DFT results

| Formula | Space group | Method | Result |
|---|---|---|---|
| CaZn$_2$Sb$_2$ | P$\bar{3}$m1 | r²SCAN+rVV10 | ab-plane effective electron mass 0.097 mₑ; electron effective mass along [001] 3.1 mₑ |
| Y$_2$PbAt$_2$ | R$\bar{3}$m | r²SCAN+rVV10 | electron effective mass m$_n$* (density of states) 2.7 mₑ; N$_c$ at 300 K 1.1e+20 cm^-3; spacing of the two lowest CBs 1.66 eV; m$_h$ 0.69 mₑ; m$_{dh}$* 1.5 mₑ; valence-band effective DOS at 300 K 4.5e+19 cm^-3 |